Simulation summary

Within r²SCAN+rVV10, BiMg₂FeO₆ (bismuth magnesium iron oxide) in R3, No. 146 is found to have a rigidity modulus of 84 GPa and a modulus of elasticity of 215 GPa.